Calculated properties

r2SCAN gives InAl<sub>2</sub>Ga<sub>2</sub>As<sub>5</sub> (Imm2) an electron band mass of 0.08 mₑ.
PET-MAD-S 1.6+D3(BJ) (machine-learned potential) predicts that Ba<sub>2</sub>SrTe<sub>3</sub> (P-3m1) has a volume per atom of 41 A^3/atom.
PBEsol predicts that MoPt<sub>3</sub> (Pmmm) has a formation energy from the elements of -0.3 eV/atom.
PBEsol predicts that Cs<sub>3</sub>F<sub>2</sub>I (P-3m1) has a lowest ω<sub>opt</sub>(Γ) (< 0 if imaginary) of 36.73 1/cm.
SevenNet-l3i5 (machine-learned potential) predicts that Ba4TeSe3 (R-3m) has a c<sub>44</sub> of 18.01 GPa, an isotropic Poisson ratio (VRH) of 0.307, a longitudinal sound velocity v<sub>l</sub> (polycrystalline) of 3.221 km/s, an isotropic aggregate V<sub>S</sub> of 1.700 km/s and a Debye characteristic temperature from elastic data of 167.0 K.
HSE06 gives MgCd<sub>2</sub>ZnS<sub>4</sub> (Pm) a calculated minimum direct energy gap of 2.826 eV.
r2SCAN0 gives ScRhSe (F-43m) a volume per atom of 18 A^3/atom.
r2SCAN predicts that Ag<sub>2</sub>ZnSiS<sub>2</sub>TeSe (Cm) has a hole effective mass m<sub>h</sub>* harmonically averaged over directions of 0.586 mₑ, a highest phonon frequency at q = 0 for the cell used in the calculation of 451.8 1/cm and an enthalpy of mixing ΔH<sub>mix</sub> from the Fmm2 end members Ag<sub>2</sub>ZnSiS<sub>2</sub>Te<sub>2</sub> and Ag<sub>2</sub>ZnSiS<sub>2</sub>Se<sub>2</sub> of -2.653 meV per atom.